According to LDA, In2GaAl3N6 (Cm) (remark: doubtful: it includes the strain energy of another functional's geometry) has a formation enthalpy of -1.0 eV per atom.

According to PBE, Ru2Cu (#123) has a formation enthalpy of 1.1 eV per atom.

At the PBE level, ordered Ge0.5Si0.5C (#160) shows a formation enthalpy of 0.3 eV per atom.

At the PBE level, Au2ScGaS4 (P-3m1) shows a formation enthalpy of -0.8 eV per atom.

At the PET-OMAD-S (machine-learned potential) level, La2Pt3Pd3 (#115) shows a formation enthalpy of -0.7 eV per atom.

At the PBE+U level, CsFeMo2O8 (#164) shows a formation enthalpy of -2.1 eV per atom.

According to LDA, Nb2WVS8 (#156) (remark: doubtful: it includes the strain energy of another functional's geometry) has a formation enthalpy of -1.1 eV per atom.

At the PET-OMAD-S+D3(BJ) (machine-learned potential) level, Ca4AsI5 (I4/mmm) shows a formation enthalpy of -1.7 eV per atom.

According to PBEsol, Ni3Ag3Sn2 (Pmm2) has a formation enthalpy of 0.0 eV per atom.

At the PBEsol level, cubic Laves phase LuAl2 shows a formation enthalpy of -0.5 eV per atom.

At the PBEsol level, Sr2OF2 (#65) shows a formation enthalpy of -3.2 eV per atom.

At the PBE+U level, NaFeVO4 (#63) shows a formation enthalpy of -2.2 eV per atom.